Task: estimate the r2SCAN meta-GGA result for Au substituting for Zn in Pt9CuZn2 [P4/mmm] (12.5% Au).
Answer: DOS within ~0.4 eV of EF 0.751 states/eV per atom

Task: estimate the PBEsol+DMFT result for NbW3Mo2C3 [P3m1].
Answer: largest screened d-shell local moment in the paramagnetic phase 0.069 Bohr magnetons and instantaneous d-shell moment (maximum over sites) 1.748 Bohr magnetons